First-principles data

crystal & space group & system & functional & solution energy of Br on the C site [eV] & solution energy of Br on the C site at saturation [eV] & misfit volume of substitutional bromine on the carbon sublattice [Å³] \\
\hline
Ti2Mo2C3 & C2/m & Br at infinite dilution & r2SCAN meta-GGA & 3.98 & 5.52 & 15.4 \\